DFT results

Task: estimate the rev-vdW-DF2 result for the surface step HI_ads → H_ads + I_ads on NbSi2(10-12) (Si-terminated) with 7.8 F per nm² preadsorbed (1.53 nm² cell) (remark: the layer has a lower arrangement that the search missed; the barrier may be too high, as the path starts above the reactants' lowest state; the surface itself rearranges; counts from the reactant's rearranged layer; the top may be too high, as its layer is in a higher form than the reactant's).
Answer: I-H distance in the transition state (breaking bond) 1.72 Å, magnitude of the transition state's imaginary frequency (rigid slab) 305 cm-1, net Bader charge on the adsorbate in the transition state 0.05 e and zero-point correction to the forward barrier -0.07 eV

Task: estimate the rev-vdW-DF2 result for the reaction HI* → H* + I* on Ru/Si-terminated CsCl-type RuSi(110) precovered with 5.1 I per nm² (0.97 nm² cell).
Answer: I-H distance in the transition state (breaking bond) 1.85 Å, magnitude of the transition state's imaginary frequency (rigid slab) 414 cm-1, net Bader charge on the adsorbate in the transition state -0.04 e and zero-point correction to the forward barrier -0.08 eV